Computed values

| Formula | System | Functional | Remark | Transition level above valence band of amorphous Al2O3 (+2/+1) [eV] | Transition level above valence band of amorphous Al2O3 (+1/0) [eV] |
|---|---|---|---|---|---|
| V_O + 2 H near the a-Al₂O₃/a-SiO₂ interface | at a depth of 2.1 Å in amorphous Al₂O₃ from interface 1 | HISS | one site in one model; a metastable level in HSE06; the same calculation in HSE06 missed its lab check | 5.27 | 2.29 |